Simulation summary

We ran r²SCAN on SrRhIr2Ga4 (R-3m) and found that its electrons per atom (filled shells, Rh 4d) is 8.4, its band centre from the Fermi level (filled shells, Rh 4d) is -3.06 eV, its electrons per atom (filled shells, Ir 5d) is 8.1, its band centre from the Fermi level (filled shells, Ir 5d) is -2.87 eV, its electrons per atom (filled shells, Ga 4s) is 1.1 and its band centre from the Fermi level (filled shells, Ga 4s) is -7.12 eV. When Ca₃Ga₂ (P4/mbm, #127) is calculated with r²SCAN, the electrons per atom (filled shells, Ga 4s) is 1.6, the band centre from the Fermi level (filled shells, Ga 4s) is -5.78 eV, the electrons per atom (filled shells, Ga 4p) is 3.1 and the band centre from the Fermi level (filled shells, Ga 4p) is -1.32 eV. We ran r²SCAN on Y₂ZrZn (P4/mmm, #123) and found that its electrons per atom (filled shells, Y 4d) is 2.3, its band centre from the Fermi level (filled shells, Y 4d) is -1.37 eV, its electrons per atom (filled shells, Zr 4d) is 3.1, its band centre from the Fermi level (filled shells, Zr 4d) is -0.93 eV, its electrons per atom (filled shells, Zn 3d) is 9.9 and its band centre from the Fermi level (filled shells, Zn 3d) is -7.25 eV. We ran r²SCAN+U on Ce₃PuO₈ (Cmmm, #65) and found that its electrons per atom (filled shells, Pu 5f) is 4.7, its band centre from the valence band top (filled shells, Pu 5f) is -1.32 eV, its electrons per atom (filled shells, O 2p) is 4.7 and its band centre from the valence band top (filled shells, O 2p) is -2.45 eV. When Ba2IrGa7 (P-4m2) is calculated with r²SCAN, the electrons per atom (filled shells, Ba 5p) is 5.9, the band centre from the Fermi level (filled shells, Ba 5p) is -13.50 eV, the electrons per atom (filled shells, Ir 5d) is 8.3, the band centre from the Fermi level (filled shells, Ir 5d) is -2.17 eV, the electrons per atom (filled shells, Ga 4s) is 1.1 and the band centre from the Fermi level (filled shells, Ga 4s) is -6.50 eV. We ran r²SCAN on AgZn₂Ga₃ (Fddd, #70) and found that its electrons per atom (filled shells, Ga 4p) is 2.5 and its band centre from the Fermi level (filled shells, Ga 4p) is -3.94 eV. When FeAsO₄ (ferric arsenate) (P6₄22, #181) is calculated with r²SCAN+U, the electrons per atom (filled shells, Fe 3d) is 5.7, the band centre from the valence band top (filled shells, Fe 3d) is -4.95 eV, the electrons per atom (filled shells, As 4s) is 0.5, the band centre from the valence band top (filled shells, As 4s) is -8.81 eV, the electrons per atom (filled shells, As 4p) is 1.1 and the band centre from the valence band top (filled shells, As 4p) is -4.56 eV. When Sr₃Ge₅ (P6̄2m, #189) is calculated with r²SCAN, the electrons per atom (filled shells, Ge 4s) is 1.5, the band centre from the Fermi level (filled shells, Ge 4s) is -8.58 eV, the electrons per atom (filled shells, Ge 4p) is 3.2 and the band centre from the Fermi level (filled shells, Ge 4p) is -2.71 eV. We ran r²SCAN+rVV10 on RhTe₆I₃ (R3̄c, #167) and found that its electrons per atom (filled shells, I 5p) is 5.3 and its band centre from the valence band top (filled shells, I 5p) is -1.85 eV. When Na₂ZnSi₃O₈ (P2₁, #4) is calculated with r²SCAN, the electrons per atom (filled shells, Zn 3d) is 9.9, the band centre from the valence band top (filled shells, Zn 3d) is -3.49 eV, the electrons per atom (filled shells, Si 3p) is 0.9, the band centre from the valence band top (filled shells, Si 3p) is -4.63 eV, the electrons per atom (filled shells, O 2p) is 5.2 and the band centre from the valence band top (filled shells, O 2p) is -2.76 eV. When Zr₅PdBi₃ (P6₃/mcm, #193) is calculated with r²SCAN, the electrons per atom (filled shells, Zr 4d) is 3.2, the band centre from the Fermi level (filled shells, Zr 4d) is -1.94 eV, the electrons per atom (filled shells, Pd 4d) is 9.1, the band centre from the Fermi level (filled shells, Pd 4d) is -3.59 eV, the electrons per atom (filled shells, Bi 6s) is 1.6 and the band centre from the Fermi level (filled shells, Bi 6s) is -11.79 eV. When La2Ni2Ag (P4/mbm) is calculated with r²SCAN, the electrons per atom (filled shells, Ag 4d) is 9.8 and the band centre from the Fermi level (filled shells, Ag 4d) is -4.90 eV. We ran r²SCAN on AgHfVO5 (C2/c) and found that its electrons per atom (filled shells, O 2p) is 4.9 and its band centre from the valence band top (filled shells, O 2p) is -3.22 eV. When RhPt3Al (Cmcm) is calculated with r²SCAN, the electrons per atom (filled shells, Rh 4d) is 8.3, the band centre from the Fermi level (filled shells, Rh 4d) is -2.73 eV, the electrons per atom (filled shells, Pt 5d) is 8.9, the band centre from the Fermi level (filled shells, Pt 5d) is -3.72 eV, the electrons per atom (filled shells, Al 3p) is 2.1 and the band centre from the Fermi level (filled shells, Al 3p) is -4.80 eV. When RbAgCoBr₄ (P2₁/m, #11) is calculated with r²SCAN+U+rVV10, the electrons per atom (filled shells, Rb 4p) is 6.0, the band centre from the valence band top (filled shells, Rb 4p) is -9.95 eV, the electrons per atom (filled shells, Ag 4d) is 9.9, the band centre from the valence band top (filled shells, Ag 4d) is -2.00 eV, the electrons per atom (filled shells, Co 3d) is 7.3 and the band centre from the valence band top (filled shells, Co 3d) is -3.55 eV. We ran r²SCAN on LaAu₄Al₈Si (I4/mmm, #139) and found that its electrons per atom (filled shells, La 5d) is 2.3, its band centre from the Fermi level (filled shells, La 5d) is -2.79 eV, its electrons per atom (filled shells, La 4f) is 0.2, its band centre from the Fermi level (filled shells, La 4f) is -1.95 eV, its electrons per atom (filled shells, Au 5d) is 9.5 and its band centre from the Fermi level (filled shells, Au 5d) is -6.29 eV. When KVTeO₆ (P3̄1c, #163) is calculated with r²SCAN, the electrons per atom (filled shells, Te 5p) is 1.2, the band centre from the valence band top (filled shells, Te 5p) is -4.81 eV, the electrons per atom (filled shells, O 2p) is 4.9 and the band centre from the valence band top (filled shells, O 2p) is -1.89 eV. We ran r²SCAN+U on Ca5Cr3O13 (P1) and found that its electrons per atom (filled shells, Cr 3d) is 3.9, its band centre from the valence band top (filled shells, Cr 3d) is -5.58 eV, its electrons per atom (filled shells, O 2p) is 4.9 and its band centre from the valence band top (filled shells, O 2p) is -4.12 eV. We ran r²SCAN on La₃Mg₇Ag₂ (R3̄m, #166) and found that its electrons per atom (filled shells, La 5d) is 2.7, its band centre from the Fermi level (filled shells, La 5d) is -1.15 eV, its electrons per atom (filled shells, La 4f) is 0.1, its band centre from the Fermi level (filled shells, La 4f) is -0.71 eV, its electrons per atom (filled shells, Ag 4d) is 9.9 and its band centre from the Fermi level (filled shells, Ag 4d) is -5.17 eV. We ran r²SCAN on Tb₂Nb₃Ge₄ (Pnma, #62) and found that its electrons per atom (filled shells, Ge 4p) is 2.9 and its band centre from the Fermi level (filled shells, Ge 4p) is -2.91 eV. We ran r²SCAN on In₂HfO₅ (Pnma, #62) and found that its electrons per atom (filled shells, In 5s) is 0.6, its band centre from the valence band top (filled shells, In 5s) is -4.33 eV, its electrons per atom (filled shells, In 5p) is 0.7, its band centre from the valence band top (filled shells, In 5p) is -2.64 eV, its electrons per atom (filled shells, Hf 5d) is 1.7 and its band centre from the valence band top (filled shells, Hf 5d) is -3.11 eV. When Ta₂WGa₂ (P4/mbm, #127) is calculated with r²SCAN, the electrons per atom (filled shells, Ta 5d) is 4.1, the band centre from the Fermi level (filled shells, Ta 5d) is -2.83 eV, the electrons per atom (filled shells, W 5d) is 5.0, the band centre from the Fermi level (filled shells, W 5d) is -2.49 eV, the electrons per atom (filled shells, Ga 4s) is 1.0 and the band centre from the Fermi level (filled shells, Ga 4s) is -8.12 eV. We ran r²SCAN on Sr₂MgWO₆ (strontium magnesium tungstate) (I4/m, #87) and found that its electrons per atom (filled shells, W 5d) is 3.1, its band centre from the valence band top (filled shells, W 5d) is -4.16 eV, its electrons per atom (filled shells, O 2p) is 5.1 and its band centre from the valence band top (filled shells, O 2p) is -2.06 eV. When AgAu14Bi (P4/mmm) is calculated with r²SCAN, the electrons per atom (filled shells, Ag 4d) is 9.9, the band centre from the Fermi level (filled shells, Ag 4d) is -4.47 eV, the electrons per atom (filled shells, Au 5d) is 9.8, the band centre from the Fermi level (filled shells, Au 5d) is -4.26 eV, the electrons per atom (filled shells, Bi 6s) is 1.9 and the band centre from the Fermi level (filled shells, Bi 6s) is -11.04 eV. We ran r²SCAN on Ta₂Fe₃Pt₄ (C2/m, #12) and found that its electrons per atom (filled shells, Ta 5d) is 4.0, its band centre from the Fermi level (filled shells, Ta 5d) is -3.27 eV, its electrons per atom (filled shells, Fe 3d) is 6.6, its band centre from the Fermi level (filled shells, Fe 3d) is -3.02 eV, its electrons per atom (filled shells, Pt 5d) is 8.9 and its band centre from the Fermi level (filled shells, Pt 5d) is -4.30 eV. We ran r²SCAN on SrCo2Zn3 (P6/mmm) and found that its electrons per atom (filled shells, Co 3d) is 7.9, its band centre from the Fermi level (filled shells, Co 3d) is -2.39 eV, its electrons per atom (filled shells, Zn 3d) is 10 and its band centre from the Fermi level (filled shells, Zn 3d) is -7.46 eV. When Cs₂PbCdF₆ (Fm3̄m, #225) is calculated with r²SCAN, the electrons per atom (filled shells, Cd 4d) is 9.9, the band centre from the valence band top (filled shells, Cd 4d) is -6.13 eV, the electrons per atom (filled shells, F 2p) is 5.7 and the band centre from the valence band top (filled shells, F 2p) is -2.87 eV. When Sc2NiCu (P4/mmm) is calculated with r²SCAN, the electrons per atom (filled shells, Sc 3d) is 2.0, the band centre from the Fermi level (filled shells, Sc 3d) is -2.03 eV, the electrons per atom (filled shells, Ni 3d) is 8.9, the band centre from the Fermi level (filled shells, Ni 3d) is -1.99 eV, the electrons per atom (filled shells, Cu 3d) is 9.7 and the band centre from the Fermi level (filled shells, Cu 3d) is -3.49 eV. We ran r²SCAN on Y₃Pt₄Al₇ (C2/m, #12) and found that its electrons per atom (filled shells, Y 4d) is 2.1, its band centre from the Fermi level (filled shells, Y 4d) is -2.66 eV, its electrons per atom (filled shells, Pt 5d) is 9.0, its band centre from the Fermi level (filled shells, Pt 5d) is -4.02 eV, its electrons per atom (filled shells, Al 3p) is 2.2 and its band centre from the Fermi level (filled shells, Al 3p) is -3.44 eV. We ran r²SCAN on La2Rh3Ge5 (Ibam) and found that its electrons per atom (filled shells, La 5d) is 2.2, its band centre from the Fermi level (filled shells, La 5d) is -2.75 eV, its electrons per atom (filled shells, La 4f) is 0.2, its band centre from the Fermi level (filled shells, La 4f) is -1.92 eV, its electrons per atom (filled shells, Rh 4d) is 8.3 and its band centre from the Fermi level (filled shells, Rh 4d) is -2.77 eV. We ran r²SCAN on Y₄AuSe₂S (P2/m, #10) and found that its electrons per atom (filled shells, S 3p) is 4.7 and its band centre from the Fermi level (filled shells, S 3p) is -5.06 eV. When La8Ga2Sn (C2/m) is calculated with r²SCAN, the electrons per atom (filled shells, La 5d) is 2.3, the band centre from the Fermi level (filled shells, La 5d) is -1.23 eV, the electrons per atom (filled shells, La 4f) is 0.1, the band centre from the Fermi level (filled shells, La 4f) is -0.83 eV, the electrons per atom (filled shells, Ga 4s) is 1.2 and the band centre from the Fermi level (filled shells, Ga 4s) is -5.86 eV.